Computed values

Task: estimate the PET-MAD-S 1.6 (machine-learned potential) result for the (001) facet of CsAgBr2 (space group P4/nmm) (thickness t = 10.1 Å).
Answer: specific surface energy 0.10 J m-2

Q: What does DFT (LDA) give for the (11-20) surface of BaAgSi (space group P63/mmc) (10.9 Å film)?
A: The WF is 2.90 eV.

Q: What does HISS give for the (110) facet of FeF2 (space group C2/m) (thickness t = 9.2 Å) (remark: not the ground state; doubtful: this k-mesh is coarse for a metal)?
A: The IP is 6.19 eV.

Task: estimate the HSE12s result for a neutral O interstitial in W2TiMoTe8 (space group P-6m2) (36-atom cell).
Answer: mean density of states in a window of roughly ±0.4 eV centred on E_F 0.156 states/eV per atom

Task: estimate the DFT-r2SCAN result for Sn2Ge3SiC2 (space group Pm).
Answer: calculated density 5.348 g cm⁻³, average nearest-neighbor distance ⟨d_NN⟩ 2.060 angstrom, length of lattice vector a 6.186 angstrom, b lattice parameter 3.715 angstrom, unit cell dimension c 6.856 angstrom and conventional unit cell angle β 90.39 deg

Q: What does r2SCAN+D3(BJ) give for Cu2AlTeSe2 (space group Cmc2_1)?
A: The cell volume per atom is 22.5 Å³/atom.

Q: What does DFT-PBEsol give for vanadium incorporated on the platinum sublattice in B20 PtAl (site fraction 1/16)?
A: The mean density of states in a window of roughly ±0.4 eV centred on E_F is 0.256 states/eV per atom, the electron spin polarization in an energy window around E_F is 17.24 %, the total spin moment per cell is 3.067 μB and the largest single-site spin moment (m_max) is 2.111 μB.

When Sb (hexagonal, R-3m) is measured, the density is 6.684 g/cm³ (298 K).
Q: What does r2SCAN+D3(BJ) give for Sb (space group Imma)?
A: The length of lattice vector a is 4.285 angstrom, the b lattice parameter is 6.188 angstrom, the unit cell dimension c is 4.577 angstrom, the calculated density is 6.666 g cm⁻³, the average nearest-neighbor distance ⟨d_NN⟩ is 2.885 angstrom and the average nearest-neighbor distance around Sb (CN = 6) is 3.134 angstrom.

Q: What does r2SCAN+rVV10+SOC give for a neutral gallium vacancy defect (v_Ga) (site 3 of 4) in Y2AgGa9 (space group P4/mmm) (24-atom host supercell, chemical potentials taken from the elemental phases) (remark: doubtful: it includes the strain energy of another functional's geometry)?
A: The defect formation enthalpy ΔH_f is 0.70 eV.

Task: estimate the r2SCAN+rVV10 result for LaCuO3 (space group Ama2) (remark: doubtful).
Answer: electron effective mass 2.59 m_0

Task: estimate the B1WC result for tellurium incorporated on the sulfur sublattice (Te_S) in InSbS (space group C2/m) (site fraction 1/12).
Answer: theoretical largest spacing between adjacent energy levels near the Fermi level 1.736 eV and theoretical energy gap between occupied and unoccupied states 1.736 eV

Task: estimate the DFT-PBEsol result for SrLaAu3 (space group Cmcm).
Answer: cell volume per atom 25.8 Å³/atom

In the lab, ZnSe (phase not stated) shows an ionisation energy of 6.82 eV (photothreshold).
Task: estimate the DFT-PBEsol result for the (100) surface of ZnSe (space group P42/mnm) (10.3 Å film).
Answer: IP 5.76 eV

Task: estimate the MS1 result for silver incorporated on the germanium sublattice (Ag_Ge) in thortveitite-type Sc2Ge2O7 (site fraction 1/6).
Answer: total spin moment per cell 1 μB and largest single-site spin moment (m_max) 0.530 μB

Task: estimate the DFT-r2SCAN result for KBaTa2O6 (space group Fm-3m).
Answer: mean density of states in a window of roughly ±0.4 eV centred on E_F 0.174 states/eV per atom

Task: estimate the DFT-PBEsol result for the (110) surface of Mn2VS4 (space group C2/m) (9.2 Å film) (remark: doubtful).
Answer: specific surface energy 0.82 J m-2